First-principles data

diamond cubic Si (Fd-3m), S on Si's site next to interstitial O, charge +1, spin 1/2, about C1 symmetry, nucleus: Si with 4 Si at 2.35 to 2.36 Å, 3.65 Å from the atom with the most spin by DD-PBE0 on HSE06 geometries -> ∫(ρ↑ − ρ↓) dV over the atom's Voronoi cell 0.027 electrons